Simulation summary

formula; symmetry; system; functional; remark; total magnetization of the cell [Bohr magnetons]; max. atomic spin moment m_s [Bohr magnetons]
rhombohedral TiSn3S7Se; R3m, rhombohedral; neutral Se interstitial (Se_i), 24-atom supercell; MGGAC; doubtful: the moment doesn't fit the electron count, so bands are partly filled on this k-mesh; 1.082; 0.453